Calculated properties

Calculations on PdTi3Se6 (R-3) with r²SCAN yield a nearest-neighbour Ti–Se distance of 2.56 Å and a nearest-neighbour Pd–Se distance of 2.64 Å.
Calculations on VCo5Ga4 (P4/mmm) with r²SCAN yield a nearest-neighbour V–Co distance of 2.46 Å and a nearest-neighbour Co–Ga distance of 2.48 Å.
With r2SCAN+U, we obtain for Zn2Mn2Nb2O9 (P-3c1) a nearest-neighbour Nb–O distance of 1.88 Å, a nearest-neighbour Zn–O distance of 1.99 Å and a nearest-neighbour Mn–O distance of 2.14 Å.
With r²SCAN, we obtain for EuSc(BO3)2 (R-3) a nearest-neighbour B–O distance of 1.38 Å, a nearest-neighbour Sc–O distance of 2.11 Å and a nearest-neighbour Eu–O distance of 2.36 Å.
With r²SCAN, we obtain for Ag2Mg(SeO3)2 (C2/m) a nearest-neighbour Se–O distance of 1.67 Å, a nearest-neighbour Mg–O distance of 2.09 Å and a nearest-neighbour Ag–O distance of 2.50 Å.
With r²SCAN, we obtain for Yb2NiOs3 (R-3m) a shortest Os–Os bond length of 2.59 Å, a nearest-neighbour Ni–Os distance of 2.64 Å and a nearest-neighbour Yb–Ni distance of 3.04 Å.
Calculations on Nb5Cr (Cmmm) with r²SCAN yield a shortest Nb–Nb bond length of 2.78 Å and a nearest-neighbour Nb–Cr distance of 2.79 Å.
With r2SCAN+U, we obtain for SrCu3Rh4O12 (Im-3) a nearest-neighbour Cu–O distance of 1.94 Å, a nearest-neighbour Rh–O distance of 1.99 Å and a nearest-neighbour Sr–O distance of 2.66 Å.